Computed values

crystal & symmetry & system & theory & remark & result \\
\hline
amorphous SiO2 with 4.1×10¹⁴ OH/cm² & - & reaction O-H* + WF6 → O-WF5* + HF, 1.45 nm² supercell, gas pressure 10 Pa & transition-state theory on optB88-vdW//r2SCAN+rVV10 & r2SCAN+rVV10 missed its lab check on sticking probabilities; one patch of a glass that a learned potential made; the slab has a lower form & Arrhenius activation energy for reaction from the adsorbed state (250 °C) 0.67 eV; log10 of the forward rate constant from the adsorbed state (s⁻¹) at 250 °C 4.1; log10(k_rev/s⁻¹) at 250 °C 12.1; lg of the reactive collision probability at the surface at 250 °C -6.3 \\
monoclinic zirconium oxide & P2_1/c & La_Zr, charge 0, spin 1/2, about C1 symmetry, nucleus: Zr with 7 O at 2.03 to 2.47 Å, 2.05 Å from the atom with the most spin & r2SCAN on HSE06 geometries & a lower, rearranged state exists; the isotropic part is numerically unsure by about 3 MHz; the isotropic part lacks core polarization; in a test radical the isotropic part was over 25% off the all-electron value & ⁹¹Zr Fermi contact term A_iso 11.4 MHz \\
4H-SiC(0001), with one OH on each top Si atom & - & reaction O-H* + Hf(NMe2)4 → O-Hf(NMe2)3* + HNMe2 (first ligand exchange), 0.98 nm² surface cell & r2SCAN+rVV10 & on the hexagonally stacked one of this polytype's two terraces & d(H–N) at the TS (bond formed) 1.35 Å; d(Hf–O) at the TS (bond formed) 3.12 Å; transition-state interatomic distance of the O–H bond broken in the reaction 1.17 Å; transition-state interatomic distance of the Hf–N bond broken in the reaction 2.15 Å; lower bound on the imaginary frequency of the transition state 717 cm⁻¹ \\
Cl-terminated Si0.5Ge0.5(100)-(2×1) (one Cl per dimer atom) & - & one impact of a neutral 25 eV Ar atom, incident along the normal, aimed at a point 0.1 Å from the highest atom, which is Cl, on a line that passes 0.10 Å from Cl 2.0 Å above the top and 0.75 Å from Ge at the top, slab at 0 K, at the moment of the greatest force on the projectile & r2SCAN+rVV10 on r2SCAN geometries & not checked against measurements; one trajectory, not a mean & potential energy U, with U = 0 for the slab at rest and the projectile infinitely far away 13.96 eV \\
gaseous bis(pentamethylcyclopentadienyl)strontium (Sr(C5Me5)2) & - & Sr atom (bonded to 10 C), isolated molecular species & PBEsol ΔSCF on r2SCAN+rVV10 geometries & its lab check passed, but lacked some of these elements; its calibration, in a metal, may not carry over & E_B(Sr 3d5/2) (E_vac = 0, calibrated to one experimental line) 138.75 eV \\
SiH2I2* → SiH2I* + I* on the Si/Ti-terminated C54-TiSi2(131) surface (lattice parameters a < b < c) & - & - & optB88-vdW//rev-vdW-DF2 & the same calculation in rev-vdW-DF2 missed its lab check; an adsorbate has partly split; it probably has a faster way to split & forward barrier E_a,fwd, referenced to the adsorbed reactant 0.10 eV \\
reaction MoH2Cp2(g) + 4 CH3CH2OH(g) → Mo(s) + 4 CH3CHO(g) + 5 C2H4(g) & - & - & ωB97M-V with measured sublimation enthalpies & this method missed its lab check & enthalpy change of the reaction at 298 K 2.51 eV \\
the gas-phase reaction TaF5(NHMe2) → TaF5 + HNMe2 & - & - & PBE0-D3(BJ) & not checked against measurements & bond dissociation enthalpy at 298 K 136.7 kJ/mol; entropy of reaction at 298 K and 1 bar 166 J/(mol K) \\
interstitial O2 molecule in a-GaZnO with Ga:Zn = 5:1 & - & E_F = E_C, O2 gas reference, site bordering a void, molecular O2 with S = 1 for q = 0, O–Zn bond length 2.46 Å, other O without metal bonds & HISS & a learned potential made the glass; not checked against measurements, and a related check on crystals missed; without dispersion; one site in one model & E^f (q = 0) 1.54 eV; E^f (q = -1) 0.06 eV; E^f (q = -2) -1.40 eV \\
Co(iPr-amd)2 adsorbed on Co(0001) & - & iPr-amd: N,N'-diisopropylacetamidinate & r2SCAN+rVV10//rev-vdW-DF2 & the same calculation in rev-vdW-DF2 missed its lab check; may be bound too weakly, as this method favours another spin & E_ads (negative if bound) -3.11 eV; ΔE_form (ref. Co(s), CH4(g), NH3(g), H2(g)) 13.47 eV \\
Pbcn Hf0.5Zr0.5O2 with Sn on 6.25% of cation sites and uncompensated O vacancies on 3.12% of O sites & - & unstressed, disorder represented by a single Hf15Zr15Sn2O62 quasirandom cell & r²SCAN & not checked against measurements & shortest axis of the pseudocubic unit cell 4.949 Å; intermediate axis length of the pseudocubic unit cell 5.218 Å; longest edge of the pseudocubic cell 5.714 Å \\
gallium(III) arsenide & - & Mo_i, charge-neutral & PBEsol (partly with r2SCAN force constants) + T-matrix and Boltzmann transport & the same calculation in r2SCAN missed its lab check; from a small supercell, whose images affect the defect strongly; the force constants are rough & number density of defects degrading the 300 K lattice thermal conductivity by 10% 5.1e+18 per cm³; number density of defects degrading the 300 K lattice thermal conductivity by 50% 1e+20 per cm³ \\
amorphous phase of In-Ga-Zn-O with 3:1:2 cation stoichiometry & - & O atom (bonded to 2 In and 2 Zn; 3.49 Å from the defect) at an O vacancy (charge 0; the missing O was bonded to 1 In, 2 Ga and 1 Zn; nearest metals In at 1.7 Å, Ga at 2.0 Å, Zn at 2.1 Å, Ga at 2.2 Å and In at 3.7 Å) & r²SCAN & such values missed their lab check; a learned potential made the glass; it may ionize in a larger cell & NQCC C_Q for ¹⁷O -1.73 MHz; asymmetry η_Q of the quadrupole coupling tensor 0.50 \\
bare Cu(111) & - & inhibitor layer of octylphosphonic acid (bound by OctPO3H2 → PC8H18O3* + ½ H2), 1.48 nm² cell & r2SCAN+rVV10 & this method missed its lab check on layers' densities and losses & reaction energy per molecule for raising the grafting density from 0 to 0.7 nm⁻² -1.92 eV; reaction energy per molecule for raising the grafting density from 0.7 to 1.3 nm⁻² -2.58 eV; reaction energy per molecule for raising the grafting density from 1.3 to 2 nm⁻² -1.80 eV; reaction energy per molecule for raising the grafting density from 2 to 2.7 nm⁻² -1.74 eV; reaction energy per molecule for raising the grafting density from 2.7 to 3.4 nm⁻² -2.29 eV; reaction energy per molecule for raising the grafting density from 3.4 to 4 nm⁻² -2.89 eV \\
ZB AlN containing 16.7% scandium (cation basis) & - & unstressed, disorder represented by a single Al40Sc8N48 quasirandom cell & GGA-PBEsol & not checked against measurements & relative energy with respect to the wurtzite phase 61.0 meV per formula unit \\
AlN(10-10) surface without adsorbates & - & reaction HfCl4 → HfCl3* + Cl* (dissociative adsorption), 0.93 nm² surface cell & ωB97M-V//r2SCAN+rVV10 & not checked against measurements & adsorption energy before reaction (negative if bound) -5.31 eV \\